First-principles data

monoclinic LaCe2Sn3Bi6 (C2/m); HSE06; density of states within about 0.4 eV of the Fermi level 0.696 states/eV per atom
Pt2NiGe4 (R-3m), (11-20) surface, 9.8 Å film; HSE06; density of states within about 0.2 eV of the Fermi level 0.356 states/eV per atom
orthorhombic TlSbO4 (Cmmm); HSE03; calculated smallest direct gap 0.873 eV
cubic Mo6CuPt (Pm-3); AM05; bulk modulus 279 GPa
Na4BeAlSi4O12Cl (I-4), neutral Si vacancy, 46-atom cell; HLE17 (remark: doubtful); net spin moment of the cell 0.000 μB; largest spin moment on one atom 0.770 μB
orthorhombic Na3Ca2BiO6 (Fddd), (001) face, 10.0-Å-thick slab; OFR2; electron affinity 2.24 eV
monoclinic Cu4Al2InGaO8 (C2/m); HSE06; density 5.781 g/cm³; mean distance to the nearest neighbour 1.885 Å; lattice constant a 10.46 Å; lattice constant b 6.000 Å; lattice constant c 6.661 Å; β of the conventional cell 121.5 °
monoclinic Sr3Cr2O8 (C2), Va_{Sr} (q = 0) center (8-fold site), 26 atoms per supercell, pure elements as reference; N12 (remark: doubtful: it includes the strain energy of another functional's geometry); formation energy 5.08 eV
monoclinic Cr2Ta2C3 (C2/m), (110) face, 8.6-Å-thick slab; HSE06 (remark: doubtful: it includes the strain energy of another functional's geometry); surface energy 3.40 J/m²
rhombohedral BaVF6 (R-3), (11-20) face, 7.4-Å-thick slab; WC (remark: doubtful: it includes the strain energy of another functional's geometry); surface energy 0.19 J/m²
BaTiNiAs2 (I-4m2), (100) surface, 10.0 Å film; r2SCAN; surface energy 1.19 J/m²
tetragonal Sc2IrO6 (P4_2/mnm), F_{i} (q = 0) center, simulation box of 36 atoms; LDA; density of states within about 0.4 eV of the Fermi level 0.562 states/eV per atom